cubic LaAuZn2 (F-43m)
functional: DFT-r2SCAN
C_abs/V of a small sphere in water (400–700 nm): 26 μm²/μm³
C_abs/V of a small sphere in water (700–1350 nm): 2.9 μm²/μm³

Y6Mg5Sn (Cmmm)
functional: DFT-r2SCAN
C_abs/V of a small sphere in water (400–700 nm): 18 μm²/μm³
C_abs/V of a small sphere in water (700–1350 nm): 5.1 μm²/μm³

monoclinic CuAg2Au8 (C2/m)
functional: DFT-r2SCAN
C_abs/V of a small sphere in water (400–700 nm): 34 μm²/μm³
C_abs/V of a small sphere in water (700–1350 nm): 0.91 μm²/μm³

tetragonal Sc2NiCu (P4/mmm)
functional: DFT-r2SCAN
C_abs/V of a small sphere in water (400–700 nm): 23 μm²/μm³
C_abs/V of a small sphere in water (700–1350 nm): 10 μm²/μm³

hexagonal Ba2YZn6 (P6/mmm)
functional: DFT-r2SCAN
C_abs/V of a small sphere in water (400–700 nm): 32 μm²/μm³
C_abs/V of a small sphere in water (700–1350 nm): 5.1 μm²/μm³

tetragonal Au5SnGe (P4/mmm)
functional: DFT-r2SCAN
C_abs/V of a small sphere in water (400–700 nm): 15 μm²/μm³
C_abs/V of a small sphere in water (700–1350 nm): 3.5 μm²/μm³

HfZrCuIn (P4mm)
functional: DFT-r2SCAN
C_abs/V of a small sphere in water (400–700 nm): 18 μm²/μm³
C_abs/V of a small sphere in water (700–1350 nm): 5.1 μm²/μm³

tetragonal Sc4IrPd3 (P4/mmm)
functional: DFT-r2SCAN
C_abs/V of a small sphere in water (400–700 nm): 28 μm²/μm³
C_abs/V of a small sphere in water (700–1350 nm): 6.6 μm²/μm³

tetragonal Sc5PtAg4 (P4/mmm)
functional: DFT-r2SCAN
C_abs/V of a small sphere in water (400–700 nm): 29 μm²/μm³
C_abs/V of a small sphere in water (700–1350 nm): 9.4 μm²/μm³

orthorhombic Au2AgIn (Pmmn)
functional: DFT-r2SCAN
C_abs/V of a small sphere in water (400–700 nm): 19 μm²/μm³
C_abs/V of a small sphere in water (700–1350 nm): 2.3 μm²/μm³

cubic TiFe4Au (F-43m)
functional: DFT-r2SCAN
C_abs/V of a small sphere in water (400–700 nm): 14 μm²/μm³
C_abs/V of a small sphere in water (700–1350 nm): 3.8 μm²/μm³

Y2NiCuC (P4/mmm)
functional: DFT-r2SCAN
C_abs/V of a small sphere in water (400–700 nm): 20 μm²/μm³
C_abs/V of a small sphere in water (700–1350 nm): 8.4 μm²/μm³

orthorhombic ScZr2Zn2 (Cmcm)
functional: DFT-r2SCAN
C_abs/V of a small sphere in water (400–700 nm): 14 μm²/μm³
C_abs/V of a small sphere in water (700–1350 nm): 4.5 μm²/μm³

Ca2TaIr4Ga3 (P-4m2)
functional: DFT-r2SCAN
C_abs/V of a small sphere in water (400–700 nm): 16 μm²/μm³
C_abs/V of a small sphere in water (700–1350 nm): 5.2 μm²/μm³

tetragonal Sr2Ni4Ga3Si (P-4m2)
functional: DFT-r2SCAN
C_abs/V of a small sphere in water (400–700 nm): 28 μm²/μm³
C_abs/V of a small sphere in water (700–1350 nm): 5.1 μm²/μm³

Am2Ta2O7 (Fd-3m)
functional: DFT-r2SCAN
C_abs/V of a small sphere in water (400–700 nm): 8.8 μm²/μm³
C_abs/V of a small sphere in water (700–1350 nm): 15 μm²/μm³

Ag9Au2Sn (P4/mmm)
functional: DFT-r2SCAN
C_abs/V of a small sphere in water (400–700 nm): 31 μm²/μm³
C_abs/V of a small sphere in water (700–1350 nm): 1.8 μm²/μm³

orthorhombic Sr3In3Sn8 (Immm)
functional: DFT-r2SCAN
C_abs/V of a small sphere in water (400–700 nm): 12 μm²/μm³
C_abs/V of a small sphere in water (700–1350 nm): 3.3 μm²/μm³

TaNb2Si2 (P4/mbm)
functional: DFT-r2SCAN
C_abs/V of a small sphere in water (400–700 nm): 14 μm²/μm³
C_abs/V of a small sphere in water (700–1350 nm): 4.7 μm²/μm³

monoclinic MgHf2Zr2 (C2/c)
functional: DFT-r2SCAN
C_abs/V of a small sphere in water (400–700 nm): 13 μm²/μm³
C_abs/V of a small sphere in water (700–1350 nm): 4.8 μm²/μm³

tetragonal La2YSi2 (P4/mbm)
functional: DFT-r2SCAN
C_abs/V of a small sphere in water (400–700 nm): 15 μm²/μm³
C_abs/V of a small sphere in water (700–1350 nm): 4.4 μm²/μm³

MgZrSn (P4/nmm)
functional: DFT-r2SCAN
C_abs/V of a small sphere in water (400–700 nm): 15 μm²/μm³
C_abs/V of a small sphere in water (700–1350 nm): 5.4 μm²/μm³

monoclinic AgScTe3 (P2_1/m)
functional: r2SCAN+rVV10
C_abs/V of a small sphere in water (400–700 nm): 8.9 μm²/μm³
C_abs/V of a small sphere in water (700–1350 nm): 2.3 μm²/μm³

Ag5Al3 (Pmm2)
functional: DFT-r2SCAN
C_abs/V of a small sphere in water (400–700 nm): 14 μm²/μm³
C_abs/V of a small sphere in water (700–1350 nm): 2.4 μm²/μm³

rhombohedral Ni3Ge2S2 (R-3m)
functional: DFT-r2SCAN
C_abs/V of a small sphere in water (400–700 nm): 14 μm²/μm³
C_abs/V of a small sphere in water (700–1350 nm): 5.4 μm²/μm³

trigonal La2IrPt (P-3m1)
functional: DFT-r2SCAN
C_abs/V of a small sphere in water (400–700 nm): 13 μm²/μm³
C_abs/V of a small sphere in water (700–1350 nm): 8.7 μm²/μm³

orthorhombic Rh2Se (Cmcm)
functional: r2SCAN+rVV10
C_abs/V of a small sphere in water (400–700 nm): 9.8 μm²/μm³
C_abs/V of a small sphere in water (700–1350 nm): 3.0 μm²/μm³

orthorhombic CaPdSi2 (Cmcm)
functional: DFT-r2SCAN
C_abs/V of a small sphere in water (400–700 nm): 22 μm²/μm³
C_abs/V of a small sphere in water (700–1350 nm): 8.7 μm²/μm³

rhombohedral Ca3Ni7In2 (R-3m)
functional: DFT-r2SCAN
C_abs/V of a small sphere in water (400–700 nm): 23 μm²/μm³
C_abs/V of a small sphere in water (700–1350 nm): 5.1 μm²/μm³

orthorhombic Y2Ru3Si5 (Ibam)
functional: DFT-r2SCAN
C_abs/V of a small sphere in water (400–700 nm): 12 μm²/μm³
C_abs/V of a small sphere in water (700–1350 nm): 5.0 μm²/μm³

tetragonal ScVSi (P4/nmm)
functional: DFT-r2SCAN
C_abs/V of a small sphere in water (400–700 nm): 15 μm²/μm³
C_abs/V of a small sphere in water (700–1350 nm): 4.6 μm²/μm³

orthorhombic Pt3Ag (Cmmm)
functional: DFT-r2SCAN
C_abs/V of a small sphere in water (400–700 nm): 16 μm²/μm³
C_abs/V of a small sphere in water (700–1350 nm): 2.6 μm²/μm³